{"compound": "Si", "system": "O in an interstitial position complexed with a substitutional Te impurity, charge +1, spin 1/2, about Cs symmetry, nucleus: Si with 3 Si at 2.32 to 2.35 Å and 1 Te at 2.68 Å, with the most spin, mean of 2 alike", "method": "PBEsol on HSE06 geometries", "remark": "probably depends on the cell's size", "site spin magnetisation (Voronoi-cell integration) [electrons]": 0.092}
{"compound": "3.7 Cl/nm² adsorbed on the initially bare 4H-SiC (11-20) surface", "system": "reaction Cl(g) → Cl(surface), 1.07 nm² supercell", "method": "HSE06//r2SCAN+rVV10", "remark": "r2SCAN+rVV10 missed its lab check on metals", "ΔE_r averaged over coverage from 0 to this value [eV]": -3.41}
{"compound": "As on Ga's site with added H near the interface of Al2O3 on cation-terminated In0.5Ga0.5As(001)", "system": "0.6 Å inside In0.5Ga0.5As from interface 1, the cation-terminated top In0.5Ga0.5As (001) surface capped by Al2O3", "method": "r²SCAN", "remark": "one site in one model; not checked against measurements", "H binding energy at fixed charge state q = -1 (free-atom reference, positive = bound) [eV]": 2.63}
{"compound": "GaAs", "system": "Zn atom occupying a Ga lattice site complexed with an O atom occupying an As lattice site, charge 0, atom: As with 1 Zn at 2.38 Å and 3 Ga at 2.43 to 2.45 Å, 2.4 Å from the defect", "method": "r²SCAN", "ground-state Bader charge of As [e]": -0.69, "shift in the QTAIM atomic charge of As from its value in the defect-free crystal [e]": -0.02}
{"compound": "reaction Hf(CH3)* + H* → Hf* + CH4* on Hf/N-terminated HfN(100)", "method": "optB88-vdW//rev-vdW-DF2", "remark": "the same calculation in rev-vdW-DF2 missed its lab check; the saddle is only one stage's, and another may be higher; a lower minimum lies just before the saddle; DFT didn't follow the whole path", "activation energy relative to the separately adsorbed reactants [eV]": 1.28}
{"compound": "bare rutile-phase TiO2(110) slab", "system": "reaction Ti* + 2 Al(C2H5)3(g) → [2 Al in Ti's place, with 2 C2H5 adsorbed]* + Ti(C2H5)4(g) at a top Ti atom (originally bonded to 5 O), 1.15 nm² supercell", "method": "ωB97M-V//r2SCAN+rVV10", "remark": "not checked against measurements; a state may be metastable; sensitive to the slab's thickness; the new atom lies far from the old one's site", "reaction energy of the conversion [eV]": -2.66}
{"compound": "ZnInGaO4", "space_group": "R3m", "system": "Nb on In's site, ordered model, charge +2, no free-carrier scattering, 1e20 defects/cm³", "method": "r2SCAN + T-matrix and Boltzmann transport", "remark": "this method missed its lab check on dopants that give free carriers; the defect's scattering is probably a little low; the change in the bonds probably reaches beyond the atoms calculated; the real, disordered material conducts heat much less well", "average defect scattering rate of 1 THz phonons from the force-constant difference alone [ns⁻¹]": 0.37, "average defect scattering rate of 1.5 THz phonons from the force-constant difference alone [ns⁻¹]": 2.9, "average defect scattering rate of 2 THz phonons from the force-constant difference alone [ns⁻¹]": 52}
{"compound": "amorphous In-Zn-O with In:Zn = 1:3", "system": "O atom (bonded to 3 In and 1 Zn at 1.92 to 2.28 Å), undefected host, quenched structure no. 7", "method": "r²SCAN", "remark": "such values missed their lab check; a learned potential made the glass", "¹⁷O quadrupolar coupling constant C_Q [MHz]": -1.78, "asymmetry parameter η of the electric field gradient tensor": 0.65}
{"compound": "OH-terminated α-cristobalite SiO2(101) with 4.9 single Si-OH groups per nm²", "system": "band of the Ga-O stretch of OH bonded to Ga (one mode per cell) at the reacting site after the step Ga-O-H* + HfCl4 → Ga-O-HfCl3* + HCl (earlier: GaMe3 binds at O-H and loses Me as CH4, then H2O replaces the grafted group's Me with OH, releasing CH4 (twice)), 1.6 nm² surface cell", "method": "PBEsol", "remark": "not checked against measurements; another conformer than in r2SCAN+rVV10; the product may have lower forms; less sure, as it couples to atoms that were held", "IR intensity per cell from the dynamic dipole normal to the surface [km/mol]": 5.1}
{"compound": "hydrolytic cleavage of the silicon–oxygen bond of the SiGe model compound SiH2(GeH3)-OH by H2O in an aqueous medium", "system": "+3 explicit H2O, pure H2O, associative", "method": "PBE0-D3(BJ)/SMD//B3LYP-D4", "remark": "this method missed its lab check; the change with temperature is unreliable", "log10(k_Eyring/s⁻¹) per bond at 80 °C in pure water": -1.4, "log10(k_Eyring/s⁻¹) per bond at 160 °C in pure water": -0.3}
{"compound": "ZrO2:Lu (Pca2₁, 6.25% cation-site substitution, 1.56% of O sites vacant for charge balance)", "system": "(001) thin film, +2% epitaxial strain, one Zr30Lu2O63 SQS supercell, lowest unconstrained path found for ferroelectric switching of 32 f.u.", "method": "r2SCAN+rVV10", "remark": "not checked against measurements; the path passes a structure below both polar states", "ferroelectric switching barrier [meV per formula unit]": 12.6}
{"compound": "missing Si atom close to the Si2N2O/Si(001) heterointerface", "system": "d = 0.9 Å into Si from interface 1, site coordinated by 2 N and 2 Si atoms", "method": "r²SCAN", "remark": "one site in one model; one charge is only metastable; a nearby site is lower; a lower state of another sort isn't counted; includes a wider rearrangement of the stack; the carrier is trapped on other atoms nearby; its rebonding leaves an atom further out short of a bond; the same calculation in HSE06 missed its lab check", "+2/+1 trap level above the silicon valence band edge [eV]": -0.15, "-1/-2 trap level above the silicon valence band edge [eV]": 0.92}
{"compound": "a rearranged form of bare monoclinic ZrO2(001), after adsorbing 0.9 HBr per nm²", "system": "1.07 nm² cell", "method": "HSE06//r2SCAN+rVV10", "shift of the vacuum level from the unmodified surface, relative to the potential deep in the slab [eV]": -0.24}
{"compound": "amorphous multicomponent oxide with In, Ga and Zn cations in a mole ratio of 4:1:1", "system": "O atom (bonded to 2 In, 1 Ga and 1 Zn at 1.89 to 2.36 Å), undefected host, quenched structure no. 6", "method": "HSE06 on r2SCAN geometries", "remark": "such values missed their lab check; a learned potential made the glass", "¹⁷O quadrupolar coupling constant C_Q [MHz]": 2.64}
{"compound": "near-interface oxygen vacancy in a-La2O3/a-HfO2", "system": "distance to interface 2 = 3.2 Å, in a-HfO2, Hf coordination number 3", "method": "HSE06", "remark": "one site in one model; a metastable level; not converged with the cell's size; a lower structure may be missing; this method missed its lab check", "E(+2/+1) − E_V, with E_V of amorphous La2O3 [eV]": 3.47, "energy from the +2/+1 transition level up to the amorphous La2O3 CBM [eV]": 1.25, "E(+2/+1) − E_V, with E_V of amorphous HfO2 [eV]": 4.22, "energy from the +2/+1 transition level up to the amorphous HfO2 CBM [eV]": 1.33}
{"compound": "gas-phase dissociative electron attachment e⁻ + V(OH)(OEt)3 → V(OEt)3 + OH⁻", "method": "B2GP-PLYP-D3(BJ)//ωB97X-D3(BJ)", "remark": "not checked against measurements", "thermochemical threshold E_th(0 K) [eV]": 2.42}
{"compound": "InP", "system": "P-on-In antisite complexed with a Mg atom occupying an In lattice site, charge +1, atom: Mg with 4 P at 2.48 to 2.63 Å, part of the defect", "method": "r²SCAN", "ground-state Bader charge of Mg [e]": 1.55}
{"compound": "thermal ALD of ZrAl3 on Al-terminated D023-ZrAl3(110) from Zr(N(CH3)2)4, then Al(C2H5)3", "system": "doses: 10 Pa for 2 s then 100 Pa for 10 s, with 5 s purges", "method": "a mean-field microkinetic model on RPBE//rev-vdW-DF2 (worse than guessing on published processes)", "remark": "this model missed its lab check; growth from the precursor alone may be false; the model has no sink for the precursor's carbon, so any that stays limits growth; saturation is unsure, as dense layers rebuild the surface; the cycles deposit an excess of the co-reactant's metal; the co-reactant alone keeps depositing its own metal", "net per-cycle Al growth at 300 °C [atoms/nm²]": 3.5, "net per-cycle Zr growth at 300 °C [atoms/nm²]": 0.00, "net per-cycle Al growth at 400 °C [atoms/nm²]": 8.3, "net per-cycle Zr growth at 400 °C [atoms/nm²]": 0.00}
{"compound": "gas-phase electron-impact dissociative ionization WF5(SH) + e⁻ → F⁺ + WF4(SH) + 2e⁻", "method": "CCSD(T)//ωB97X-D3(BJ)", "remark": "not checked against measurements; some of this molecule's thresholds have a large triples correction", "thermochemical threshold E_th(0 K) [eV]": 21.48}
{"compound": "ferroelectric LiNbO3", "system": "In atom occupying a Nb lattice site", "method": "r²SCAN", "Bader charge of the In atom in charge state 0 [e]": 2.02}
{"compound": "wurtzite GaN", "space_group": "P63mc", "system": "Al on Ga's site next to Li on Ga's site, charge -1, spin 1/2, about C1 symmetry, nucleus: Al with 4 N at 1.83 to 1.92 Å, part of the defect, 3.87 Å from the atom with the most spin", "method": "PBEsol on HSE06 geometries", "²⁷Al C_Q [MHz]": -5.98, "site spin magnetisation (Voronoi-cell integration) [electrons]": 0.000}
{"compound": "prereaction complex for gas-phase formation of Ta(NH2)3Cl2 and CH4 from Ta(CH3)(NH2)2Cl2 and NH3 by protonolysis", "system": "total electron spin 0", "method": "ωB97X-D3(BJ)", "Ta–C separation for the bond that undergoes scission in the reaction [Å]": 2.20, "bond order (Mayer) of the Ta–C bond broken on going from reactants to products": 1.01, "H–N separation for the bond that undergoes scission in the reaction [Å]": 1.01, "bond order (Mayer) of the H–N bond broken on going from reactants to products": 0.96, "Ta–N separation for the bond created by the reaction [Å]": 2.36, "Mayer bond order for the tantalum–nitrogen bond established in the course of the reaction": 0.42}
{"compound": "surface reaction AlO(ads) → Al(ads) + O(ads) on Al/Ru-terminated RuAl(110)", "method": "rev-vdW-DF2", "Al-O bond length in the transition state (breaking bond) [Å]": 2.56, "magnitude of the TS imaginary frequency with the slab atoms held fixed [cm-1]": 61, "Bader charge on the adsorbate in the transition state (net) [e]": -0.47, "ZPE correction to the forward barrier [eV]": -0.02}
{"compound": "the aqueous cleavage of the In-N bond of In(NH2)2(NH3)-NHIn(NH2)2(NH3) (a cluster model of InN) by acid hydrolysis with H3O⁺", "system": "3 further explicit waters, etchant at 1 mol/L, hydrolysis", "method": "r2SCAN-D4/SMD//B3LYP-D4", "remark": "this method missed its lab check; includes the metal's uptake of water; the metal may hold too few waters; forms with a further bridge, which can be much lower, were left out", "ΔG of the reactant complex vs. separated reactants (25 °C) [kJ mol⁻¹]": -359.5, "Gibbs free energy of activation for In–N bond cleavage at 25 °C relative to the separated reactants [kJ mol⁻¹]": -283.6, "G(product complex) − G(separated reactants) at 25 °C [kJ mol⁻¹]": -317.5}